Computed values

| Crystal | Method | Remark | Calculated E_Tauc [eV] | Index of refraction (n) for 633 nm light |
|---|---|---|---|---|
| (B2O3)0.351(SiO2)0.473(CaO)0.176 glass | r2SCAN with HSE06's shift | a learned potential made the glass | 7.231 | 1.511 |